{"compound": "tetragonal Ag4SnSe5 (silver tin selenide)", "space_group": "I4/m, #87", "system": "(0 0 1) surface plane, 10.9 Å thick film", "method": "LDA", "work function [eV]": 5.04}
{"compound": "NiAs-type SnCu", "system": "silver-for-tin substitution, 1/16 substitution", "method": "r2SCAN", "lattice constant a [Å]": 4.113, "lattice constant c [Å]": 5.025, "mean distance from the doped site to its 6 nearest neighbours [Å]": 2.707, "change in volume per atom [%]": -1.000}
{"compound": "rhombohedral La2GeI2", "space_group": "R-3m, #166", "system": "tellurium-for-iodine substitution, 7.14% Te substitution", "method": "HSE06", "net spin moment of the cell [μB]": 1, "largest spin moment on one atom [μB]": 0.061}
{"compound": "rhombohedral InAl6P4As3", "space_group": "R3m, #160", "system": "silicon-for-phosphorus substitution (site 3 of 4), 1/12 substitution", "method": "HSE06", "remark": "doubtful: it includes the strain energy of another functional's geometry", "substitution energy [eV]": 2.72}
{"compound": "tetragonal InAl2NP2", "space_group": "I-4m2, #119", "system": "carbon-for-nitrogen substitution, 1/5 substitution", "method": "PBEsol+SOC", "net spin moment of the cell [μB]": 0.966, "largest spin moment on one atom [μB]": 0.269, "largest orbital moment on one atom, in size [μB]": 0.000}
{"compound": "tetragonal Ta5Mo3 intermetallic", "space_group": "I4mm, #107", "system": "vanadium-for-tantalum substitution (site 1 of 4), 1/20 substitution", "method": "r2SCAN", "lattice constant a [Å]": 4.544, "lattice constant c [Å]": 13.07, "mean distance from the doped site to its 14 nearest neighbours [Å]": 2.967, "change in volume per atom [%]": -0.791}
{"compound": "monoclinic Ni4AgPdSn8 intermetallic", "space_group": "C2/m, #12", "method": "MACE-MPA-0 (machine-learned potential)", "formation energy [eV per atom]": -0.22}
{"compound": "BaIrSbO6", "space_group": "P312", "method": "vdW-DF-cx", "net magnetic moment [μB per atom]": 0.22}